Computed values

* bare wurtzite ZnO(10-10), etch step Cl2(g) → Cl (on 1 O and 1 Zn) + Cl (on 2 Zn), with the surface's Zn-O formed, and Zn-O parted (Cl2 breaking its Cl-Cl bond), 1.34 nm² cell: transition-state theory on r²SCAN+rVV10 (remark: not checked against measurements; a lower path may exist) log10(k/s⁻¹) for barrier crossing from the adsorbed state at 25 °C 11.3, log10(k/s⁻¹) for barrier crossing from the adsorbed state at 250 °C 12.0
* 4H-carborundum, boron-chlorine pair (B_C–Cl_C), 4H polytype, charge -1, spin 1/2, on the hexagonal site of C and the quasi-cubic site of C, about C1 symmetry, nucleus: Si with 3 C at 1.83 to 1.84 Å, 1 Cl at 2.45 Å and 3 Si at 2.64 to 2.65 Å, with the most spin: HSE06 hybrid DFT (remark: the isotropic part lacks core polarization) isotropic hyperfine constant a(²⁹Si) -137 MHz, axial spin-dipolar term b of the ²⁹Si A-tensor (A∥ = a_iso + 2b) -44.8 MHz
* tetragonal strontium titanium trioxide, technetium at the titanium position (Tc_Ti), charge state +1, total spin 1, approximate point group C1: HSE06 hybrid DFT (remark: some of the distortion may be the host's own) combined contribution of all oxygen atoms to the net spin magnetisation 0.48 electrons, combined contribution of all strontium atoms to the net spin magnetisation 0.01 electrons, combined contribution of all technetium atoms to the net spin magnetisation 1.45 electrons, combined contribution of all titanium atoms to the net spin magnetisation 0.06 electrons
* alpha-quartz silicon(IV) oxide (space group #154), oxygen–silicon divacancy (V_O–V_Si), most stable geometry for each charge state: r2SCAN meta-GGA (remark: depends on the cell's size; not checked against measurements) pressure coefficient of the (0/-1) transition level relative to the valence band maximum 68 meV/GPa, pressure coefficient of the energy separation from the (0/-1) level up to the CBM 25 meV/GPa
* a-In-Zn-O (cation ratio In:Zn = 1:5), O atom (neighbours Zn at 1.94 Å (which has 4 O), Zn at 2.00 Å (4 O), Zn at 2.09 Å (5 O), In at 2.17 Å (5 O)), quenched structure 2, no defects, broadening of 1 eV, energy axis shifted so the ZnO peak matches experiment: LAK with a full core hole on r²SCAN geometries (remark: such values missed their lab check; a learned potential made the glass) O K-edge XANES onset energy at σ = 0.25 Mb 531.51 eV, absorption-weighted mean photon energy ⟨E⟩ at the O K edge from 528 to 548 eV 538.69 eV, O K-edge XAS peak position (1st of 4 peaks) 532.9 eV, O K-edge photoabsorption peak location (no. 2 of 4) 537.3 eV, photon energy at the 3rd of 4 O K-edge absorption maxima 541.3 eV, O K-edge XANES peak energy (peak 4 of 4) 543.2 eV
* N dangling bond (back-bonded to two Ga and one Al) near the Al2O3/Al0.25Ga0.75N(0001) interface, 1.1 Å into the Al0.25Ga0.75N from interface 2, the N face, (000-1), of Al0.25Ga0.75N against Al2O3, total charge 0, reaction: N-H → bare N + H on a nearby anion: r²SCAN + harmonic transition-state theory (remark: one path at one site in one model; only H's modes are counted, with one too many at the saddle; no tunnelling; not checked against measurements) hydrogen-to-deuterium isotope effect on the forward reaction rate at 125 °C 2.8, hydrogen-to-deuterium isotope effect on the forward reaction rate at 400 °C 1.7
* reaction Ru(C2H5)Cp(CO)2* → Ru(cyclo[CCHCHCHCH])(C2H5)(CO)2* + H* on Ru(0001) precovered with 7.5 CO per nm², supercell area of 1.59 nm²: harmonic transition-state theory on optB88-vdW//rev-vdW-DF2 (remark: the same calculation in rev-vdW-DF2 missed its lab check on clean surfaces' barriers; may be too fast, as any rise to the separated fragments isn't counted) log10(k_1/s⁻¹), forward step, T = 200 °C 6.6, log10(k_1/s⁻¹), forward step, T = 300 °C 7.6, log10(k_1/s⁻¹), forward step, T = 400 °C 8.4, log10 of the reactive sticking coefficient at 300 °C, neglecting site blocking by the layer 0.0
* an O vacancy near the interface of HfO2 on GaN(0001), 4.7 Å into the amorphous HfO2 from interface 2, the N face, (000-1), of GaN against HfO2, at a site bonded to 3 Hf: TASK (remark: one site in one model; one charge is only metastable; not converged with the cell's size; a lower structure may be missing; the same calculation in HSE06 missed its lab check) Fermi level position above the GaN VBM where the stable charge state changes between +2 and 0 3.30 eV
* interstitial C near the a-HfO2/a-In3GaZn2O8 interface, 0.9 Å into the amorphous In3GaZn2O8 from interface 2, bonded to 3 O at charge +4, bonded to 1 In + 2 O at charge +2: HSE06 hybrid DFT (remark: one site in one model) spin-only total magnetic moment of the supercell, charge state +2 0.00 Bohr magnetons, shortest bond length of the C atom, to O, charge state +2 1.269 Å, intrinsic atomic orbital (IAO) partial charge of C in charge state +2 0.21 e
* interstitial Pd in amorphous Ta39Al14N47, relaxed from the largest voids, site-averaged: RPBE on r²SCAN geometries (remark: not checked against measurements; a learned potential made the glass) E_sol (ref. bulk Pd) 0.94 eV
* a-In–Ga–Zn–O with cation ratio In:Ga:Zn = 1:1:2, Ga atom (bonded to 4 O; 3.65 Å from the defect) at an O vacancy with one H 3.1 Å away (charge -1; as H on metal; the missing O was bonded to 2 Ga and 1 Zn; the metals nearest to the vacant site are In at 1.8 Å, Zn at 2.1 Å, Ga at 2.7 Å, In at 3.0 Å and Ga at 3.1 Å): HSE06 on r²SCAN geometries (remark: such values missed their lab check; a learned potential made the glass; it may ionize in a larger cell; metals trap two of the electrons, and in HSE06 such forms are almost never as stable as charge +1) ⁷¹Ga QCC (C_Q) -34.0 MHz
* H-terminated Ge(001)-(2×1), reaction GaCH3(g) + H* → GaH(CH3)* (insertion in a surface bond) at a surface Ge atom, 2.56 nm² supercell: r²SCAN+rVV10 (remark: not checked against measurements) reactant adsorption energy (negative if bound) -0.60 eV, energy of reaction, from isolated reactants to product -1.52 eV